free-standing rock-salt (Fm-3m) ZnO(100) slab with 8 cation layers, 2×2 cell, with 4 H2O taken up on each face per 36 Å² cell; one-shot HSE06 on r2SCAN+rVV10 orbitals and geometries (remark: the same calculation in r2SCAN+rVV10 missed its lab check); γ_surf (mean of both faces, relative to the crystal and free H2O at 0 K) -0.39 J/m^2; mean H₂O uptake energy per molecule, relative to the adsorbate-free film (negative if downhill) -0.590 eV
clean (0001) surface of ruthenium, band of the antisymmetric C-H stretch of CH3 bonded to three Ru (one mode per cell) at the reacting site after the step AlMe2(OiPr) → AlMe(OiPr)* + Me*, 1.0 nm² cell; rev-vdW-DF2 (remark: the product may have lower forms); ⟨d⟩ of the stretching bonds 1.123 Å
alpha-aluminium oxide (R-3c, #167), Ga_Al-Va_O, net spin 1 μB at charge -1 and 0 μB at charge -2; HSE06 (remark: such energies were too low in their lab check); vertical defect-to-conduction-band transition energy, initial charge -2 2.32 eV; vertical emission energy for recombination of a valence band hole with the defect in charge state -2 5.79 eV
NH₃-aided attack of water that breaks the Ge–Ge bond of the Ge cluster model GeH(GeH₃)(OH)-GeH₃ in the aqueous phase, 3 further explicit waters, etchant at 1 mol/L, associative path; PBE0-D3(BJ)/SMD//B3LYP-D4 (remark: this method missed its lab check; in ωB97M-V/SMD it lies below a neighboring minimum, so is no barrier from that side); ΔG‡(TS1) vs. separated reactants (Ge–O formation + H transfer, 25 °C) 49.5 kJ/mol
Ir(111), with a quarter layer of O in fcc hollows (2×2), reaction Ru(EtCp)2 → Ru(EtCp)* + EtCp* (dissociative adsorption), 1.02 nm² cell; rev-vdW-DF2//r2SCAN+rVV10 (remark: not checked against measurements); binding energy before reaction (negative if bound) -1.38 eV; reaction energy ΔE, separated reactants → product -1.05 eV; best-site reaction energy, separated reactants to product (best of the sites found) -1.52 eV
silicon carbide (SiC) (F-43m, #216), vanadium on the silicon sublattice at the C-core 90° Shockley partial dislocation, Burgers vector 1/6⟨112⟩, line along ⟨110⟩, glide plane (111), core structure: glide set, with the double-period reconstruction, one defect per 12.3 Å of line; r²SCAN (remark: this method missed its lab check in Si); segregation energy to the dislocation with EF at VBM + 0.52 eV, sign chosen so that positive means attraction 0.54 eV; segregation energy to the dislocation with EF at VBM + 1.72 eV, sign chosen so that positive means attraction 1.00 eV
monoclinic hafnium dioxide (P2₁/c, #14), F_O-Y_Hf, in its lowest form at each charge; r²SCAN (remark: the supercell may bias an open shell's anisotropy; not checked against measurements); lowest principal elastic dipole moment at charge -1 and EF = Ev (positive sign: defect expands the lattice) 8.6 eV; elastic dipole tensor, middle principal component, q = -1, EF at VBM, positive if the defect expands the lattice 9.7 eV; largest elastic dipole eigenvalue at charge -1, Fermi energy at the valence-band maximum (positive if the lattice expands) 15.1 eV
the Σ9 (552)/(-1-12)[1-10] asymmetric tilt grain boundary in bcc Ta; RPBE (remark: not checked against measurements; may depend on the cell's size); work of separation, W_sep 3.79 J/m^2
neutral aqueous hydrolysis of SiH₂(GeH₃)–GeH₃ (a cluster mimicking SiGe) at the Si–Ge bond, 2 further explicit waters, in pure water, direct path with no adduct; PBE0-D3(BJ)/SMD//B3LYP-D4 (remark: this method missed its lab check; rough, as its top isn't a saddle; ωB97M-V's barriers for Ge and SiGe are far above those from measured etch rates); Gibbs free energy barrier at 25 °C (largest rise from the reactants or any preceding minimum) 132.9 kJ/mol; base-10 logarithm of the per-bond Eyring rate (s⁻¹) in neat water at 25 °C -10.5
clean (100) surface of copper, surface Cu atom (bonded to 8 Cu, and to O of the adsorbate; level with the adsorbate-free surface's top heavy atom; one of 4 alike) beside the adsorbed product of the step H2O → OH* + H* (H2O dissociates at a bond to H), coverage 0.99 per nm²; PBEsol ΔSCF on r2SCAN+rVV10 geometries (remark: the product may have lower forms); Cu 2p3/2 binding energy (referenced to the Fermi level, calibrated to one measured line) 932.38 eV; Cu 2p3/2 chemical shift referenced to the substrate's own Cu 2p3/2 line -0.43 eV
amorphous gallium zinc oxide with an atomic Ga:Zn ratio of 1:1, O atom (bonded to 1 Ga and 2 Zn; 3.58 Å from the defect) at an O vacancy (charge 0; the missing O was bonded to 2 Ga and 1 Zn; nearest metals Ga at 1.7 Å, Zn at 1.9 Å, Ga at 2.9 Å, Ga at 3.0 Å and Ga at 3.6 Å); LAK on r2SCAN geometries (remark: such values missed their lab check; a learned potential made the glass; includes a lasting rearrangement of the glass); ¹⁷O quadrupole coupling constant (C_Q) 4.76 MHz
ordered Hf₀.₅Zr₀.₅O₂ (Pc, #7), Sr_Hf, net spin 1 μB at charge +1 and 0 μB at charge 0; r²SCAN (remark: the same atoms are lower as another defect; the host also self-traps holes; from an extrapolated curve; such barriers missed their lab check, and real ones can be far lower); classical barrier for hole capture at charge state 0 (configuration-coordinate diagram) 0.20 eV; Marcus activation energy for hole capture by the defect in charge state 0 0.23 eV
F-terminated Si(110) (one F per surface Si atom), etch step F2(g) → F (on the site's neighbour Si) + F (on the site's own Si), with the surface's Si-Si parted (the first reaction of F2 near the Si-Si back bond of (*Si)(*SiF)2SiF), 1.25 nm² cell; HSE06-D3(BJ)//r2SCAN+rVV10 with a ωB97M-V cluster correction (remark: r2SCAN+rVV10 missed its lab check on barriers; another bond may react more easily); forward barrier from the adsorbed state 0.40 eV; TS energy relative to isolated reactants 0.32 eV; energy barrier for the reverse reaction 7.40 eV; effective activation energy Ea,eff (greatest rise from any state to any later state) 0.40 eV
gas-phase reaction InMe2(StBu) → InMe2(SH) + Me2C=CH2; transition-state theory on PBE0-D3(BJ) (remark: not checked against measurements); base-10 logarithm of the high-pressure limiting rate constant (in s⁻¹) at 400 °C -2.6
2H-aluminum nitride, B_Al-C_N, charge +2, spin 1/2, about Cs symmetry, nucleus: N with 4 Al at 1.86 to 1.93 Å, 3.32 Å from the atom with the most spin, mean of 2 alike; HSE06; a_iso(¹⁴N) 4.19 MHz; ¹⁴N dipolar HFCC A_dip (A∥ = A_iso + 2A_dip) 1.37 MHz; net unpaired spin inside the atomic Voronoi polyhedron 0.024 electrons; PAW-sphere s spin population of the atom 0.002 electrons; p contribution to the site's PAW-sphere spin magnetisation 0.017 electrons
zinc-blende CdS (F-43m), interstitial K; r2SCAN with HSE06 band edges (remark: a lower state may be missing); most positive stable charge 1 e; lower end of the stable charge-state range 0.00 e
(0001) surface of β-Si₃N₄ bearing 6.0 NH₂ and 6.0 NH per square nanometer, band of the C-H stretch of CH bonded to two C and Ru (the lower in wavenumber of 2 such; 2 modes per cell) at the reacting site after the step Ru(chd)(CO)3 → Ru(chd)(CO)2* + CO (chd = 1,3-cyclohexadiene), 1.5 nm² cell; r2SCAN+rVV10 (remark: not checked against measurements; the product may have lower forms); IR band intensity per simulation cell (electric field along the surface normal) 0.5 km/mol
reaction Co(Me-amd)2* → Co(CH3NC(CH3)NCH2)(Me-amd)* + H* on Co/Si-terminated CoSi(100) precovered with 10.2 H per nm², 1.56 nm² cell, Me-amd: N,N'-dimethylacetamidinate; harmonic transition-state theory on r2SCAN+rVV10//rev-vdW-DF2 (remark: the same calculation in rev-vdW-DF2 missed its lab check on clean surfaces' barriers; the energy of spin polarization is rev-vdW-DF2's; the barrier may be far too high, as the path may not begin at the reactant's lowest pose; the slab's lower magnetic state isn't used; may be too fast, as any rise to the separated fragments isn't counted; may be bound too weakly, as this method favours another spin); log10 of the rate constant of the forward reaction in s⁻¹ at 200 °C -5.7; log10 of the rate constant of the forward reaction in s⁻¹ at 300 °C -2.5; log10 of the rate constant of the forward reaction in s⁻¹ at 400 °C -0.2
amorphous In-Ga oxide (In:Ga = 2:1), O atom (neighbours Ga at 1.82 Å (which has 4 O), In at 2.06 Å (6 O), In at 2.06 Å (6 O)), defect-free, quenched sample 7, 1 eV broadening, energy scale calibrated to ZnO's measured peak; r2SCAN with half a core hole (remark: such values missed their lab check; a learned potential made the glass); leading-edge position of the O K-edge XAS at σ_abs = 0.25 Mb 531.56 eV; E_centroid (O K-edge XAS, 528–548 eV) 539.46 eV; energy of the 1st of 4 peaks in the oxygen K-edge X-ray absorption spectrum 533.8 eV; energy of the 2nd of 4 maxima in the oxygen K-edge X-ray absorption spectrum 537.2 eV; O K-edge XANES peak position (peak 3 of 4) 541.7 eV; photon energy of the 4th of 4 absorption maxima at the oxygen K edge 546.8 eV
amorphous InGaZnO_x (In/Ga/Zn molar ratio 4/1/1), O atom (bonded to 2 In and 1 Ga; 3.01 Å from the defect) at an O vacancy with one H 4.0 Å away (charge -1; as H on metal; the missing O was bonded to 4 In; the metals nearest to the vacant site are In at 1.7 Å, In at 1.9 Å, In at 2.0 Å, Zn at 3.7 Å and Ga at 3.8 Å); LAK on r2SCAN geometries (remark: such values missed their lab check; a learned potential made the glass; metals trap two of the electrons, and in HSE06 such forms are almost never as stable as charge +1); ¹⁷O quadrupole coupling constant (C_Q) 4.73 MHz
an extra Al atom in amorphous Al2SiO5, charge 0, mean over cells' lowest sites; r²SCAN (remark: not checked against measurements; a learned potential made the glass; charge or spin leaves the guest in some cells); heat of solution relative to bulk Al 1.10 eV
GaN(10-10), with one NH2 on each top Ga and one H on each top N, etch step *Ga + *NH + HF(g) + H2O(g) → *Ga-F + *NH-H + H2O(g) (HF splitting its H-F bond over Ga and NH, with H2O as the proton's relay), 0.99 nm² cell; HSE06-D3(BJ)//r2SCAN+rVV10 (remark: not checked against measurements; a better way to the gas may need less; a lower path may exist); ΔE_overall (maximum of later-state minus earlier-state energy, incl. desorption) 3.26 eV
a bilayer of α-In2Se3-type Al2Se3 (fourfold side up) on α-In2Se3-type Al2Se3 (fourfold side down) in AbBcA AbCcA stacking, sites lettered from the bottom, anions in capitals; r2SCAN+rVV10 (remark: not checked against measurements); relative energy with respect to AbBcA BcAaB stacking 70.79 meV per unit cell; vdW gap d_vdW (atomic plane to atomic plane) 3.936 Å
amorphous SiO₂ with an amorphous Hf₀.₅Zr₀.₅O₂ overlayer, Si atom (bonded to 3 O at 1.66 to 1.70 Å and 1 Zr at 2.88 Å; 1.4 Å from the defect's centre; 0.9 Å into the amorphous SiO2 from the interface) at an O vacancy (charge 0; 0.3 Å into the amorphous Hf0.5Zr0.5O2 from the interface) in a stack; HSE06 ΔSCF (remark: atoms' shifts narrowly missed their lab check; one small model of the interface; the frozen core made Si's shifts 12% too large in test molecules); Si 2p chemical shift from the average binding energy in the bulk-like region of the amorphous SiO₂ in the absence of the defect -1.77 eV
W on In's site near the interface of amorphous HfO2 on amorphous In3GaZn2O8, 0.7 Å into the amorphous In3GaZn2O8 from interface 2, at a site bonded to 6 O, Fermi level at the VBM of amorphous In3GaZn2O8, against bcc W and tetragonal In; r²SCAN (remark: one site in one model; not checked against measurements); ΔEf, charge state +1 -1.81 eV
HfCp2Cl2 adsorbed on Si-terminated HfSi(210) (axes b < c < a); optB88-vdW//rev-vdW-DF2 (remark: the same calculation in rev-vdW-DF2 missed its lab check on binding energies); Gibbs adsorption energy within the harmonic approximation at 200 °C and 10 Pa -0.64 eV; Gibbs adsorption energy within the harmonic approximation at 300 °C and 10 Pa -0.36 eV; Gibbs adsorption energy within the harmonic approximation at 400 °C and 10 Pa -0.08 eV
near-interface oxygen vacancy in a-Al₂O₃/a-SiO₂, 2.6 Å into the amorphous Al2O3 from interface 1; HISS (remark: one site in one model; the glass itself may hold the carrier; includes a wider rearrangement of the stack; the same calculation in HSE06 missed its lab check); ε(0/-2) − E_VBM, a-Al₂O₃ 5.86 eV
amorphous In-Ga oxide (In:Ga = 1:5), O atom (bonded to 1 In and 2 Ga at 1.85 to 2.07 Å), defect-free, quenched sample 6; LAK on r2SCAN geometries (remark: such values missed their lab check; a learned potential made the glass); ¹⁷O quadrupole coupling constant (C_Q) 5.68 MHz
amorphous InGaZnO_x (In/Ga/Zn molar ratio 1/2/1), O atom (bonded to 1 Ga and 2 Zn; 2.86 Å from the defect) at an O vacancy holding one H (charge -1; as H on metal; the missing O was bonded to 1 In and 2 Ga; nearest metals Ga at 1.9 Å, Ga at 1.9 Å, Zn at 3.0 Å, Ga at 3.1 Å and Ga at 3.2 Å); r²SCAN (remark: not checked against measurements; a learned potential made the glass; it may ionize in a larger cell; metals trap two of the electrons, and in HSE06 such forms are almost never as stable as charge +1; includes a lasting rearrangement of the glass; without the cell's charged background, about 0.2 eV higher per unit of positive charge; with the core hole its sign may differ); initial-state O 1s core-level binding energy shift relative to the O average in the defect-free film -0.31 eV; initial-state O 1s core-level binding energy shift relative to the same atom in the defect-free structure 0.14 eV
cobalt aluminide (CoAl) (Pm-3m, #221), one He atom captured by the Co monovacancy, He next to 8 Al and 6 Co; RPBE on rescaled r2SCAN geometries (remark: not checked against measurements; run without spin, though r2SCAN would give the crystal moments); binding energy Eb between the vacancy and the He interstitial (zero-point vibrations omitted, positive if binding is favourable) 3.58 eV; Eb(He–vacancy) for interstitial He (positive = bound, incl. r²SCAN ZPE) 3.58 eV
V_O + S near the interface of a-HfO₂ on a-In₂O₃, 5.4 Å into the amorphous HfO2 from interface 1; TASK (remark: one site in one model; a metastable level in HSE06; the same calculation in HSE06 missed its lab check); ε(+2/+1) − E_VBM, a-In₂O₃ 1.49 eV; ε(+1/0) − E_VBM, a-In₂O₃ 0.36 eV
amorphous indium zinc oxide with an atomic In:Zn ratio of 1:3, O atom (bonded to 1 In and 3 Zn; 3.40 Å from the defect) at interstitial H (charge -1; as H on metal; nearest metals In at 1.8 Å, Zn at 2.5 Å, Zn at 2.6 Å, Zn at 2.7 Å and Zn at 3.2 Å); LAK on r2SCAN geometries (remark: such values missed their lab check; a learned potential made the glass; usually not the lowest form at this charge); ¹⁷O quadrupole coupling constant (C_Q) 2.26 MHz